Computed values

formula	symmetry	system	functional	remark	result
Hf2S	P6_3/mmc, no. 194	biaxial ε∥ = -2.4%, (0001) plane	GGA-PBE	-	density of states within about 0.2 eV of the Fermi level 0.474 states/eV per atom; energy relative to the unstrained cell 16.75 meV/atom; mean in-plane stress, positive in tension -5.812 GPa
Al3Co	Pm-3m, no. 221	under uniaxial strain of -1.2% in the [111] direction	SCAN	-	density of states within about 0.2 eV of the Fermi level 0.337 states/eV per atom
Ge2Ga2Te5	P-3m1, no. 164	biaxial ε∥ = +2.4%, (0001) plane	BLYP	doubtful: the k-mesh, or the interpolation on it, may be too coarse	density of states within about 0.2 eV of the Fermi level 0.351 states/eV per atom
IrLaGe	I4_1md, no. 109	under uniaxial strain of -1.6% in the [001] direction	GGA-PBEsol	-	density of states within about 0.2 eV of the Fermi level 0.489 states/eV per atom; energy relative to the unstrained cell 1.545 meV/atom; uniaxial stress, positive in tension -1.777 GPa
ordered Si0.5Sn0.5	R3m, no. 160	-	AM05	-	density of states within about 0.2 eV of the Fermi level 0.098 states/eV per atom
Os3LuB2	P6/mmm, no. 191	biaxial ε∥ = -1.6%, (10-10) plane	r2SCAN+SOC	-	density of states within about 0.2 eV of the Fermi level 0.511 states/eV per atom
ordered Zr0.75Ti0.25Si	Pm, no. 6	-	GGA-PBE	-	density of states within about 0.2 eV of the Fermi level 0.283 states/eV per atom
Bi	Fm-3m, no. 225	-	GGA-PBE	-	density of states within about 0.2 eV of the Fermi level 0.749 states/eV per atom; mean Fermi velocity 12.13 10⁵ m/s
Co2HfGeSi4	Pm, no. 6	-	r²SCAN	-	density of states within about 0.2 eV of the Fermi level 0.412 states/eV per atom
TiTaVSi6	P2	+2% uniaxial strain along [010]	GGA-PBEsol	-	density of states within about 0.2 eV of the Fermi level 0.312 states/eV per atom; energy relative to the unstrained cell 7.006 meV/atom; uniaxial stress, positive in tension 8.351 GPa
Ga2NAs	R3m, no. 160	-	PBEsol+D3(BJ)	-	density of states within about 0.2 eV of the Fermi level 0.123 states/eV per atom
Ni3PtSi4	R3, no. 146	-	GGA-PBE	-	density of states within about 0.2 eV of the Fermi level 0.407 states/eV per atom
NbAsF	Cmmm, no. 65	-	DFT-LDA	-	density of states within about 0.2 eV of the Fermi level 0.579 states/eV per atom
CuZrSi2	P4/nmm, no. 129	-	GGA-PBE	-	density of states within about 0.2 eV of the Fermi level 0.389 states/eV per atom
NiCuAl2	R3m	on the lattice of NiAgAl2	r²SCAN	doubtful	density of states within about 0.2 eV of the Fermi level 0.485 states/eV per atom
ScInAsI	P-6m2, no. 187	at 1 GPa	vdW-DF-C09	-	density of states within about 0.2 eV of the Fermi level 0.519 states/eV per atom